First-principles data

- trigonal Zn₄Mg₂Se₅Te in P3m1: r2SCAN+SOC formation energy from the elements -0.97 eV per atom
- Hf2CN in I41/amd: DFT (PBEsol) formation energy from the elements -1.51 eV per atom
- rhombohedral NiPtIrSi₃ in R3m: r2SCAN+rVV10 formation energy from the elements -0.41 eV per atom
- FeGa2S4 in P-3m1: rVV10 formation energy from the elements -0.68 eV per atom
- Y2CuAu in Fm-3m: PET-OMAD-S (machine-learned potential) formation energy from the elements -0.54 eV per atom
- rhombohedral PbRb₄P₂ in R-3m: r2SCAN+SOC formation energy from the elements -0.20 eV per atom
- FeIr2Rh in I-4m2: DFT (PBEsol) formation energy from the elements -0.05 eV per atom
- MgLuYAl in F-43m: MS1 formation energy from the elements -0.28 eV per atom